SiH3SiH2 adsorbed on Si-terminated CoSi2(111) precovered with 9.0 Cl per nm², 1.12 nm² cell / rev-vdW-DF2 (remark: this method missed its lab check on clean surfaces; the layer rearranges into a higher form than its reference, and a lower one may exist; an adsorbed state may be short-lived; a bond is so stretched that an adsorbate may be little more than its pieces; may include a further rebuilding of the surface; the clean surface was searched harder than the layer) / change in adsorption energy from the clean surface (positive if weaker) 1.95 eV
amorphous mixed oxide of indium, gallium and zinc in the atomic proportions 1:3:6, Zn atom (bonded to 4 O; 3.59 Å from the defect) at an O vacancy holding one H (charge -1; as H on metal; the missing O was bonded to 1 Ga and 2 Zn; nearest metals Ga at 1.8 Å, Zn at 1.9 Å, Zn at 2.5 Å, Ga at 2.9 Å and Zn at 3.4 Å) / r2SCAN meta-GGA (remark: not checked against measurements; a learned potential made the glass; it may ionize in a larger cell; metals trap two of the electrons, and in HSE06 such forms are almost never as stable as charge +1; without the cell's charged background, about 0.2 eV higher per unit of positive charge; with the core hole its sign may differ) / initial-state Zn 1s binding-energy shift (relative to its element's mean in the defect-free film) 0.27 eV / initial-state Zn 1s binding-energy shift (relative to the same atom without the defect) -0.08 eV
a single B adatom on Ir(100) / RPBE (remark: not checked against measurements) / adsorption energy from the free atom (negative if bound) -7.252 eV
N interstitial defect near the interface between SiO2 and the underlying Si3N4, 1.1 Å from interface 2 on the a-SiO2 side, q = +1: 1 N + 1 Si neighbours, q = -3: 3 Si neighbours / r2SCAN meta-GGA (remark: one site in one model; a metastable level in HSE06; includes a wider rearrangement of the stack; the defect moves or rebonds away from this site; not converged with the cell's size; the same calculation in HSE06 missed its lab check) / transition level above valence band of amorphous Si3N4 (-1/-2) 2.44 eV